* zinc(II) chloride (ZnCl2) (R-3m): LDA+SOC calculated smallest direct gap 3.944 eV